Computed values

At the r²SCAN+rVV10 level, a free-standing (111) slab of polar orthorhombic (Pca21) Hf0.5Zr0.5O2 with 6 cation layers (polarization parallel to c, Hf and Zr on alternate planes, 1×2 cell, 2 × (OH⁻ added at the polarization's positive face, H⁺ added at its negative face), 2 La substituting Hf and 1 O vacancy per 91 Å² cell, dopants in the outermost cation layer at the polarization's negative face) (remark: not checked against measurements; includes a lasting rearrangement of the host) shows a mean effective coordination number of La of 6.0, a mean bond length of La of 2.427 Å, a mean Bader charge of La of 2.19 e, a shortest distance from La to La of 7.22 Å, a shortest distance from La to O vacancy of 3.39 Å and a mean change in the bond vectors far from the dopants of 0.00 Å.
At the r²SCAN+rVV10 level, a free-standing (111) film of 6 cation layers cut from polar orthorhombic (Pca21) HfO2 (polar axis c, with 1 × (OH⁻ added on the positive face and H⁺ added on the negative face), doped with 2 La for Hf and 1 O vacancy per 45 Å² cell, dopants in the outermost cation layer at the polarization's negative face) (remark: not checked against measurements; includes a lasting rearrangement of the host) shows a mean effective coordination number of La of 6.35, a mean bond length of La of 2.420 Å, a mean Bader charge of La of 2.16 e, a shortest distance from La to La of 3.66 Å, a shortest distance from La to O vacancy of 3.67 Å and a mean change in the bond vectors far from the dopants of 0.01 Å.